DFT results

Task: estimate the derived from HSE06, and from the study of self-trapping (r2SCAN+rVV10, with the carrier's self-interaction removed), with any spin-orbit correction result for CuBC$_{4}$N$_{4}$ [P$\bar{4}$3m, No. 215].
Answer: calculated band gap, with any spin-orbit shift, less the depth of the self-trapped hole's level 3.99 eV

Q: What does derived from HSE06, and from the study of self-trapping (r2SCAN, with the carrier's self-interaction removed), with any spin-orbit correction give for Ba2HfO4 [I4/mmm]?
A: The calculated band gap, with any spin-orbit shift, less the depth of the self-trapped hole's level is 3.43 eV.

Task: estimate the derived from HSE06, and from the study of self-trapping (r2SCAN, with the carrier's self-interaction removed), with any spin-orbit correction result for Li2CdSnS4 [Pmn21].
Answer: calculated band gap, with any spin-orbit shift, less the depth of the self-trapped hole's level 2.27 eV

Task: estimate the derived from HSE06, and from the study of self-trapping (r2SCAN, with the carrier's self-interaction removed), with any spin-orbit correction result for Tl$_{2}$TiO$_{3}$ [Pnma, No. 62].
Answer: calculated band gap, with any spin-orbit shift, less the depth of the self-trapped hole's level 1.92 eV

Task: estimate the derived from HSE06, and from the study of self-trapping (r2SCAN, with the carrier's self-interaction removed), with any spin-orbit correction result for AsPO$_{5}$ [P2$_{1}$2$_{1}$2$_{1}$, No. 19].
Answer: calculated band gap, with any spin-orbit shift, less the depth of the self-trapped hole's level 2.42 eV

Q: What does derived from HSE06, and from the study of self-trapping (r2SCAN+rVV10, with the carrier's self-interaction removed), with any spin-orbit correction give for Cs3ZnBr5 [I4/mcm]?
A: The calculated band gap, with any spin-orbit shift, less the depth of the self-trapped hole's level is 2.97 eV.

Task: estimate the derived from HSE06, and from the study of self-trapping (r2SCAN, with the carrier's self-interaction removed), with any spin-orbit correction result for Mg$_{3}$MoO$_{6}$ [R$\bar{3}$, No. 148].
Answer: calculated band gap, with any spin-orbit shift, less the depth of the self-trapped hole's level 1.51 eV

Task: estimate the derived from HSE06, and from the study of self-trapping (r2SCAN, with the carrier's self-interaction removed), with any spin-orbit correction result for β-Zn$_{2}$V$_{2}$O$_{7}$ [C2/m, No. 12].
Answer: calculated band gap, with any spin-orbit shift, less the depth of the self-trapped hole's level 1.85 eV

Q: What does derived from HSE06, and from the study of self-trapping (r2SCAN+rVV10, with the carrier's self-interaction removed), with any spin-orbit correction give for RbLiZn$_{2}$O$_{3}$ [P4$_{2}$/mnm, No. 136]?
A: The calculated band gap, with any spin-orbit shift, less the depth of the self-trapped hole's level is 2.55 eV.

Task: estimate the derived from HSE06, and from the study of self-trapping (r2SCAN, with the carrier's self-interaction removed), with any spin-orbit correction result for ordered Zr$_{0.75}$Ti$_{0.25}$O$_{2}$ [I$\bar{4}$2m, No. 121].
Answer: calculated band gap, with any spin-orbit shift, less the depth of the self-trapped hole's level 3.65 eV

Task: estimate the derived from HSE06, and from the study of self-trapping (r2SCAN+rVV10, with the carrier's self-interaction removed), with any spin-orbit correction result for Ag(C$_{4}$H$_{6}$N$_{2}$S)(NO$_{3}$) [P2$_{1}$, No. 4].
Answer: calculated band gap, with any spin-orbit shift, less the depth of the self-trapped hole's level 3.09 eV

Task: estimate the derived from HSE06, and from the study of self-trapping (r2SCAN, with the carrier's self-interaction removed), with any spin-orbit correction result for cubic BaZrO3 [Pm-3m].
Answer: calculated band gap, with any spin-orbit shift, less the depth of the self-trapped hole's level 3.32 eV